First-principles data

formula, symmetry, case, functional, remark, result
H-covered Ge(111), -, "reaction Ge2H6(g) + H* → GeH3* + GeH4(g) (exchange with a surface group; the molecule's Ge atom gives one of its own H atoms to the leaving group, and takes the surface's) at a surface Ge atom, 1.25 nm² cell", transition-state theory on ωB97M-V//r²SCAN+rVV10 with a CCSD(T) cluster correction, not checked against measurements, "log10 of the rate of crossing the barrier in s⁻¹ (from the gas at 1 Torr, per free site, 300 °C) -9.2; log10 of the rate of crossing the barrier in s⁻¹ (from the gas at 1 Torr, per free site, 400 °C) -7.3; log10 of the rate of crossing the barrier in s⁻¹ (from the gas at 1 Torr, per free site, 500 °C) -5.9; log10 of the rate constant of crossing the barrier in s⁻¹ (from the adsorbed state, 300 °C) -0.9; log10 of the rate constant of crossing the barrier in s⁻¹ (from the adsorbed state, 400 °C) 1.2; log10 of the rate constant of crossing the barrier in s⁻¹ (from the adsorbed state, 500 °C) 2.8"
ordered Hf0.5Zr0.5O2, Pc, "pair made of lanthanum incorporated on the zirconium sublattice and carbon incorporated on the oxygen sublattice (LaZr–CO), chemically ordered alloy, most stable configuration at every charge state", HSE06, the supercell may bias an open shell's anisotropy; not checked against measurements, lowest principal value of the elastic dipole (positive if it expands the crystal) (charge 0) 15.4 eV; middle principal value of the elastic dipole (positive if it expands the crystal) (charge 0) 21.7 eV; highest principal value of the elastic dipole (positive if it expands the crystal) (charge 0) 26.3 eV
Ag, Fm-3m, "free-standing 0.71 nm thick (111) film, 3 atomic layers, with 6.9 F atoms/nm² adsorbed in an ordered layer on the top face", r²SCAN, -, relaxed interlayer spacing (layers 1 and 2 from the top) 2.321 Å; relaxed interlayer spacing (layers 2 and 3 from the top) 2.362 Å
cyclo[CCCH2CHCHCHCHCH2]* dissociating to cyclo[CCCH2CHCHCHCHCH]* + H* on the θ-phase CuAl2(101) surface with Al/Cu termination, -, -, rev-vdW-DF2, -, C-H distance in the transition state (breaking bond) 1.58 Å; magnitude of the transition state's imaginary frequency (rigid slab) 947 cm-1; net Bader charge on the adsorbate in the transition state -2.27 e; zero-point correction to the forward barrier -0.21 eV
NiSi2, Fm-3m, "Si migration by the vacancy mechanism, self-diffusion, rich limits set by the pure elements or spontaneous vacancies, ignoring other compounds", r²SCAN, this method missed its lab check; an upper bound; diffusion in real samples may be far faster, activation energy of diffusion with equilibrium vacancies (Ni-rich) 1.38 eV; activation energy of diffusion with equilibrium vacancies (Si-rich) 1.55 eV
MoP, P-6m2, "interstitial O, under 1 bar each of H2O and H2, if no compound forms", PBEsol on rescaled r²SCAN geometries, not checked against measurements, log10 of the solubility in O atoms per host atom (100 °C) -40.0; log10 of the solubility in O atoms per host atom (400 °C) -23.3; log10 of the solubility in O atoms per host atom (800 °C) -15.4
reaction CoCp(CO)2* → Co(CO)2* + (Cp)* on Si-terminated CoSi2(111) precovered with 2.0 (Cp) per nm², -, 1.49 nm² surface supercell, optB88-vdW//rev-vdW-DF2, "the same calculation in rev-vdW-DF2 missed its lab check on clean surfaces' barriers; the layer rearranges into a higher form than its reference, and a lower one may exist; the search may have missed a lower arrangement of the layer; DFT didn't follow the whole path; the clean surface's value is doubtful", "energy of the transition state less that on the clean surface, both relative to the gas 0.30 eV"
Zn-substituted polar orthorhombic ZrO2 with Zn on 3.12% of cation sites and 1.56% of the O sites vacant to compensate it, -, "lattice-matched to the polar phase's (111) plane under -2% biaxial strain, own minimum-energy orientation, cation disorder from a single Zr31ZnO63 SQS", PBEsol, not checked against measurements, shortest edge of the pseudocubic cell 5.019 Å; middle edge of the pseudocubic cell 5.050 Å; longest edge of the pseudocubic cell 5.210 Å
Cu(100) (clean surface), -, "reacted Si2Cl6 (split into Cl5Si2 (on Cu) and Cl (on Cu)), coverage = 0.99/nm2", r²SCAN on r²SCAN+rVV10 geometries, other products may be lower, work function with the adsorbate 4.79 eV
SiO2 on the {0001} faces of 4H-SiC (structural model 2), -, "C atom (bonded to 1 C at 1.68 Å and 4 Si at 1.79 to 1.92 Å; 2.0 Å from the defect's centre; 1.5 Å into the 4H-SiC from the interface at the Si face (0001) of 4H-SiC) at a C dangling bond (backed by three Si, a C adatom over a second-layer C) with added H (charge +2; 0.5 Å into the amorphous SiO2 from the interface at the Si face (0001) of 4H-SiC) in a stack", PBEsol ΔSCF on HSE06 geometries, atoms' shifts narrowly missed their lab check; one small model of the interface; the defect has rebonded away from its first site, core-level C 1s binding-energy shift (relative to the mean line inside the 4H-SiC without the defect) 1.99 eV; initial-state part of the C 1s shift (relative to the mean line inside the 4H-SiC without the defect) 1.91 eV; final-state (screening) part of the C 1s shift (relative to the mean line inside the 4H-SiC without the defect) 0.08 eV
the aqueous cleavage of the Si-N bond of SiF3-NHBH2 (a cluster model of SiBN) by water, -, "3 further explicit waters, in pure water, associative path", ωB97M-V/SMD//B3LYP-D4, this method missed its lab check, "Gibbs energy of the reactant complex relative to the separated reactants (25 °C) 22.5 kJ/mol; Gibbs energy of the first intermediate relative to the separated reactants (adduct, 25 °C) 4.8 kJ/mol; Gibbs energy of the second transition state relative to the separated reactants (3 H transfers, 25 °C) 52.0 kJ/mol; Gibbs energy of the second intermediate relative to the separated reactants (adduct, 25 °C) 14.8 kJ/mol; Gibbs energy of the product complex relative to the separated reactants (25 °C) -29.0 kJ/mol"
Al7BN8, Cm, "iron incorporated on the aluminum sublattice (FeAl), at the 4b lattice site of an ordered alloy, with 4 nitrogen neighbours averaging 1.90 Å from the site, atoms exchanged with the pure elemental phases", HSE06, a hybrid suits this metal reservoir poorly; not checked against measurements, formation energy with Fermi level in mid gap 2.93 eV; most stable charge with Fermi level in mid gap 0.00 e; formation energy with Fermi level at valence band top (charge +2) 1.88 eV; formation energy with Fermi level at valence band top (charge 0) 2.93 eV; formation energy with Fermi level at valence band top (charge -1) 5.85 eV; formation energy with Fermi level at valence band top (charge -2) 10.60 eV